{"formula": "HgZn₇S₄Te₄", "sg": "P3m1, no. 156", "case": "neutral S monovacancy (site 4 of 4), supercell of 48 atoms", "xc": "HSE", "calculated widest gap near the Fermi level [eV]": 0.635, "calculated gap between filled and empty levels [eV]": 0.635}
{"formula": "1T-TiSe2", "sg": "P-3m1", "case": "Mn substituting for Ti, 1 in 9", "xc": "PBEsol+DMFT", "largest lasting moment of a d shell in the paramagnet [μB]": 3.114, "largest instantaneous moment of a d shell [μB]": 3.353}
{"formula": "Al₅P₃Sb₂", "sg": "Imm2, no. 44", "case": "(100)-oriented surface, t_film = 4.1 Å", "xc": "HISS", "electron affinity [eV]": 3.49}
{"formula": "Bi₂Ge₂O₇", "sg": "C2/m, no. 12", "case": "(110)-oriented surface, t_film = 5.7 Å", "xc": "GGA-PBEsol", "calculated smallest direct gap [eV]": 2.896}
{"formula": "Mg2VI6", "sg": "C2/m", "case": "sheet, 1 layer", "xc": "r2SCAN+rVV10", "net moment [μB/atom]": 0.33}
{"formula": "MgBiS2Br", "sg": "C2/m", "xc": "HSE", "shortest distance between two atoms [Å]": 2.547}
{"formula": "Pd₄Au₄Ag", "case": "(100) surface slab, thickness ≈ 8 Å, indices referred to the ordered cell", "xc": "HSE", "calculated band gap [eV]": 0.00}
{"formula": "VIrGa", "case": "(101̄0) surface slab, thickness ≈ 12 Å, indices referred to the ordered cell, In substituted for the outermost Ga", "xc": "r²SCAN", "work function [eV]": 4.49}